DFT results

formula & space group & system & method & remark & result \\
\hline
amorphous HfO2 with 6.7 OH per nm² & - & reaction Ru(dmpd)2 → Ru(dmpd)* + dmpd* (Ru(dmpd)2 = bis(2,4-dimethylpentadienyl)ruthenium), 1.19 nm² cell & ωB97M-V//r2SCAN+rVV10 & r2SCAN+rVV10 missed its lab check on barriers; a lower path may exist; crowded by its periodic images; one patch of a glass that a learned potential made; other bonds change too; the saddle may be that of another motion & activation barrier from the adsorbed state 3.06 eV; TS energy relative to separated reactants 1.43 eV \\
zinc-blende SiGe & F-43m & vacancy of Ge next to a vacancy of Si, an ordered alloy, in its lowest form at each charge & DFT-HSE06 & the spin is unsure; not checked against measurements & transition level ε(-2/-1) measured from the VBM 0.65 eV; ∂(ε(-1/-2) − E$_{VBM}$)/∂P 49 meV/GPa; pressure coefficient of the (-1/-2) transition level relative to the conduction band, as depth below the CBM -66 meV/GPa \\
Sc-doped wurtzite AlN with Sc on 25% of cation sites, filling adjacent (0001) planes one after another & - & no applied stress or strain, modeled with an Al$_{36}$Sc$_{12}$N$_{48}$ cell & r2SCAN+rVV10 & this method missed its lab check & ion-clamped dielectric constant perpendicular to c 4.92; out-of-plane optical dielectric constant (parallel to c) 4.88 \\
low-k organosilicate glass (SiCOH) with a 1:3 CH3:Si ratio (Si$_{30}$C$_{10}$O$_{55}$H$_{30}$ supercell) & - & reaction Si-O + H2O → Si-OH + H-O of one molecule with one Si-O bond, one site picked for a low-lying TS, d(Si–O) = 1.64 Å, ∠Si–O–Si = 124°, attacked Si bound to 3 O + 1 C, leaving O to 2 Si & rev-vdW-DF2 on r2SCAN+rVV10 geometries & barely checked against measurements; the glass is a bond-switching model; probably about 0.2 eV too low, to judge by coupled cluster on molecules & reaction barrier measured from the free molecule and the empty glass 0.67 eV; reaction barrier measured from the molecule's most stable state beside the bond 1.13 eV \\
amorphous In-Ga-Zn-O (In:Ga:Zn = 4:2:3) & - & O atom (bonded to 3 In and 1 Zn; 3.91 Å from the defect) at interstitial H (charge -1; as a hydroxyl; nearest metals In at 2.6 Å, In at 2.7 Å, In at 2.8 Å, In at 2.8 Å and Zn at 3.1 Å) & DFT-r2SCAN & not checked against measurements; a learned potential made the glass; it may ionize in a larger cell; metals trap two of the electrons, and in HSE06 such forms are almost never as stable as charge +1; includes a lasting rearrangement of the glass; without the cell's charged background, about 0.2 eV higher per unit of positive charge; with the core hole its sign may differ & initial-state ΔBE(O 1s) vs. the O mean in the defect-free film 0.60 eV; initial-state O 1s core-level binding energy shift relative to the same atom in the defect-free structure -0.12 eV \\
polar orthorhombic (Pca21) Hf0.5Zr0.5O2 with La on 6.25% of the cation sites and P on 6.25% of the cation sites & - & stress-free, one quasi-random Hf14Zr14La2P2O64 cell, single domain, axis 1 the long one and 3 along the polarization as counted from fluorite & r2SCAN+rVV10 & the polar phase is strongly distorted; a more distorted form of the stress-free polar phase is lower & elastic constant C33 without internal-strain relaxation 445 GPa \\
hydrogen-terminated germanium (111) with one Ge-H bond per top-layer atom & - & etch step (*Ge)3GeF + HF(g) + HF(g) → (*Ge)2GeF2 + *GeH + HF(g) (HF breaking the Ge-Ge back bond, with a second HF as the proton's relay), 1.25 nm² surface cell & transition-state theory on HSE06-D3(BJ)//r2SCAN+rVV10 with a ωB97M-V cluster correction & r2SCAN+rVV10 missed its lab check on barriers & base-10 logarithm of the first-order rate constant in s⁻¹ for reaction of the adsorbed reactant at 25 °C -26.4; base-10 logarithm of the first-order rate constant in s⁻¹ for reaction of the adsorbed reactant at 250 °C -9.8; base-10 logarithm of the first-order rate constant in s⁻¹ for reaction of the adsorbed reactant at 600 °C -1.0 \\
Al(CH$_{3}$)$_{3}$I(a) + MoO$_{2}$I(a) → Al(CH$_{3}$)$_{2}$I(a) + MoO$_{2}$(CH$_{3}$)I(a) on a Mo(321) surface & - & - & r2SCAN+rVV10//rev-vdW-DF2 & this method puts whole depositions too far uphill & energy of reaction with all species adsorbed separately -1.42 eV \\
reaction Hacac* → acac* + H* on Al/Sc-terminated Al3Sc(111) & - & Hacac: acetylacetone (enol), acac: acetylacetonate & rev-vdW-DF2 & this method missed its lab check & activation energy (E$_{a}$) relative to the adsorbed reactant state 0.43 eV; energy of the activated complex relative to the reactant in the gas phase -1.21 eV \\
gas-phase EI fragmentation pathway CH$_{3}$CHF$_{2}$ + e⁻ → [CHF$_{2}$]⁺ + CH$_{3}$ + 2e⁻ & - & parent molecule: 1,1-difluoroethane & B2GP-PLYP-D3(BJ)//ωB97X-D3(BJ) & this method's mean absolute error is over its lab check's limit & thermochemical onset at 0 K 12.71 eV \\
cubic copper & Fm-3m & vacancy ($\mathrm{V_{Cu}}$) & RPBE & the same calculation in PBEsol missed its lab check & Ω$_{rel}$ -3.9 Å³; slope of the defect formation energy versus biaxial strain in the (111) plane (tensile positive) 40 meV/%; dE_f/dε (uniaxial stress ∥ [100], tensile ε > 0) 6 meV/% \\
Cu$_{2}$O(100) with a bridging OH density of 5.6 nm⁻², as a model of the native oxide on Cu & - & reaction O-H* + Ru(tmm)(CO)3 → O-Ru(CO)3(tmm·H)* (Ru(tmm)(CO)3 = tricarbonyl(trimethylenemethane)ruthenium) at a full inhibitor layer of aniline (bound by aniline + OH* → C6H6N* + H2O; 4.2 per nm²), less one molecule per cell,, A = 1.43 nm², P = 10 Pa & transition-state theory on rev-vdW-DF2//r2SCAN+rVV10 & not checked against measurements; from a constrained structure, not a true saddle; with estimated vibrations & log10 k$_{fwd}$ (k$_{fwd}$ in s⁻¹, adsorbed reactant) at 250 °C -5.4 \\
gaseous CoCl(CO)2 & - & name: dicarbonylchlorocobalt & binary-encounter-Bethe (BEB) theory on Hartree-Fock orbitals with an ωB97M-V threshold & not checked against measurements; Hartree-Fock's electronic state may differ from DFT's & electron-impact TICS at 70 eV 10.4 Å²; electron-impact TICS at 100 eV 10.6 Å²; electron-impact TICS at 200 eV 9.16 Å²; electron-impact TICS at 500 eV 5.86 Å²; electron-impact TICS at 1000 eV 3.70 Å² \\
gas-phase reaction Mo(CO)5 + Si(OH)(CH3)(OSiH3)2 → MoH(OSi(CH3)(OSiH3)2)(CO)5 & - & second reactant: a molecular model of a silanol beside a methyl; surface modeled: a low-k organosilicate & r2SCAN-D4//ωB97X-D3(BJ) & not checked against measurements & enthalpy of activation at 298 K (singlet pathway, from separated reactants) 60.5 kJ mol⁻¹ \\
Be-substituted rocksalt MgO (4 Be_Mg per 16-f.u. cell) & - & one quasi-random supercell, film orientation: (111), lattice clamped to: TiN, film space group: P1 & HSE06 on r2SCAN+rVV10 geometries & not checked against measurements; for one orientation of the dopants & calculated bandgap 6.25 eV \\
gas-phase dissociation WCp2 → WCp + Cp & - & - & r2SCAN-D4//ωB97X-D3(BJ) & not checked against measurements; a ground state's spin is unsure; a structure keeps a stray imaginary mode & 0 K bond dissociation energy 5.70 eV \\
1T-HfS2 & P-3m1 & interstitial O, with the pure elements as reservoirs & rev-vdW-DF2 with HSE06 band edges & a lower state may be missing; not checked against measurements & E$_{form}$ (E$_{F}$ at midgap) -1.26 eV; most stable charge state with the Fermi level at midgap 0.00 e \\
gaseous TiH4 & - & name: titanium tetrahydride & ωB97M-V//ωB97X-D3(BJ) & spin-contaminated & E(cation, rearranged minimum) − E(cation, neutral geometry) -4.17 eV \\
amorphous In-Ga-Zn-O (In:Ga:Zn = 5:1:3) & - & O atom (bonded to 4 In; to 3 In without the defect; 2.95 Å from the defect) at interstitial H (charge -1; as a hydroxyl; nearest metals In at 2.4 Å, In at 2.6 Å, In at 2.6 Å, Ga at 2.7 Å and In at 3.0 Å) & DFT-r2SCAN & such values missed their lab check; a learned potential made the glass; the structure isn't a minimum in HSE06; it may ionize in a larger cell; metals trap two of the electrons, and in HSE06 such forms are almost never as stable as charge +1 & nuclear quadrupole coupling constant C_Q of ¹⁷O 3.09 MHz; quadrupolar asymmetry 0.59 \\
cleavage of hydrogen from surface-bound CHNH, with HCN and H both staying adsorbed, on θ-CuAl$_{2}$(001) terminated by aluminum & - & - & rev-vdW-DF2 & not checked against measurements; the surface itself rearranges & energy of reaction with all species adsorbed separately 0.57 eV \\
TiN(001)/a-HfO$_{2}$/TiN(001) MIM structure with 5.2 added oxygen atoms per nm² & - & added F atom (bonded to 5 Ti at 2.17 to 2.38 Å; 2.3 Å into the electrode from the electrode's outer plane) at interstitial F (2.3 Å into the electrode from the electrode's outer plane) in a stack & r2SCAN ΔSCF & atoms' shifts narrowly missed their lab check; one small model of the interface; the stack has a lower, rebuilt form; includes a wider rearrangement of the stack; atoms move off their sites; a lower structure may be missing & fluorine 1s photoelectron binding energy E$_{b}$ below the Fermi level, calibrated to one experimental reference line 686.41 eV \\
Si–O bond cleavage in the silicon oxynitride cluster model SiF$_{3}$-OSi(NH$_{2}$)$_{3}$ by F⁻ in aqueous solution & - & associative pathway, 3 additional explicit waters, etchant concentration 1 mol/L & ωB97M-V/SMD//B3LYP-D4 & this method missed its lab check; no saddle was found, so a constrained structure stands in for it & electronic energy change from the separated reactants to the first transition state (forming the Si-F bond) -37.9 kJ mol⁻¹ \\
Si on an outer site of N in free-standing monolayer MoSi2N4 & - & - & rev-vdW-DF2 & depends on the cell's size; not checked against measurements & formation energy when neutral (from diamond-structure Si and N2 gas) 5.03 eV \\
first intermediate in the aqueous oxidation of the Si-Si bond of SiH(OH)-Si on an edge of a ten-atom cage cut from silicon and capped with H, as on a (100) face (a cluster model of silicon) by H2O2 & - & 3 further explicit waters, etchant at 1 mol/L, multistep oxidation; at this point: adduct & B3LYP-D4/C-PCM & - & Si–Si distance to the leaving group 2.358 Å \\
otherwise H-terminated 4H-SiC(0001) with bilayer steps & - & reaction C3H8(g) → CH(CH3)2* + H* (dissociative adsorption) at two neighbouring atoms of a step's edge (bare C and bare C), 2.62 nm² surface cell & r2SCAN+rVV10 & - & bond distance of the new C-C bond in the product state 1.66 Å; d_H-C (new bond, final state) 1.09 Å \\
gaseous SiF(OH)3⁺ & - & doublet, cation of: fluorotrihydroxysilane & ωB97X-D3(BJ) & - & Hirshfeld charge on Si 0.75 e; Hirshfeld charge on F -0.13 e; minimum Hirshfeld fragment charge q(OH) of one hydroxo ligand 0.00 e; maximum Hirshfeld group charge q(OH) of an individual hydroxo ligand 0.19 e; Hirshfeld spin on Si 0.01; Hirshfeld spin on F 0.00 \\
Si-O bond cleavage in SiH$_{3}$-OH by H$_{3}$PO$_{4}$ in aqueous solution & - & associative pathway, 3 additional explicit waters, etchant concentration 1 mol/L & ωB97M-V/SMD//B3LYP-D4 & this method missed its lab check; no saddle was found, so a constrained structure stands in for it & Gibbs free energy change ΔG on going from the separated reactants to the second TS (Si–O scission) at 25 °C 32.3 kJ mol⁻¹ \\
pair of neutral Co and Cs atoms in vacuum & - & lowest electronic state found, head-on collision, vs. center-of-mass energy & scalar-relativistic CCSD(T) & not checked against measurements; less sure, as one determinant describes the pair poorly & distance of closest approach r$_{0}$ at E = 1 eV 2.094 Å; distance of closest approach r$_{0}$ at E = 3 eV 1.877 Å \\
cubic nickel & Fm-3m & S adatom on the (111) surface, S adsorbed at the close-packed B step (triangular microfacet), coordinated to 1 Ni at its base, 2 at its upper edge and 2 in the terrace, one adsorbate every 7.3 Å along the step, unreconstructed stepped (332) with 11.3 Å wide terraces & DFT-PBEsol & - & local magnetic moment on S 0.0 μB \\
an isolated pair of neutral Li and Ne atoms & - & lowest electronic state found, relative to the separate atoms & scalar-relativistic PBE0 & not checked against measurements & interaction energy at a separation of 1.2 Å 3.416 eV; interaction energy at a separation of 1.3 Å 2.082 eV; interaction energy at a separation of 1.4 Å 1.291 eV; interaction energy at a separation of 1.5 Å 0.824 eV; interaction energy at a separation of 1.6 Å 0.547 eV; interaction energy at a separation of 1.8 Å 0.285 eV \\
Al,F-codoped polar orthorhombic HfO$_{2}$ (Pca2₁) with Al on 6.25% of cation sites and F on 3.12% of anion sites & - & zero external stress, single Hf$_{30}$Al$_{2}$O$_{62}$F$_{2}$ SQS cell, concerted ferroelectric switching by O migration across the cation layers via Pbcm & r2SCAN+rVV10 & not checked against measurements & ferroelectric switching barrier 151.7 meV per formula unit; total energy change on polarization reversal with the dopant configuration frozen 6.1 meV per formula unit; spontaneous polarization P$_{s}$ (half the switched charge along c) 72.0 μC cm⁻² \\
a-SiO$_{2}$ slab with 4.1 surface OH per nm² & - & reaction O-H* + MoCl5 → O-MoCl4* + HCl at a full inhibitor layer of (dimethylamino)trimethylsilane (bound by SiMe3(NMe2) + H* → SiC3H9* + C2H7N; 2.8 per nm²), less one molecule per cell,, A = 1.45 nm², P = 10 Pa & transition-state theory on HSE06-D3(BJ)//r2SCAN+rVV10 & not checked against measurements; one patch of a glass that a learned potential made; the slab has a lower form; with estimated vibrations & Arrhenius activation energy for reaction from the adsorbed state (400 °C) 0.87 eV; log10 k$_{fwd}$ (k$_{fwd}$ in s⁻¹, adsorbed reactant) at 400 °C 5.6; log10 of the reaction probability at 400 °C -6.0 \\